First-principles data

| compound | symmetry | theory | remark | formation energy referenced to the Cm phases of Cd5ZnS4Se2 and Cd5ZnTe4Se2 [meV per atom] |
|---|---|---|---|---|
| Cd5ZnTe2S2Se2 | Cm | HISS+SOC | doubtful: it includes the strain energy of another functional's geometry | 26.29 |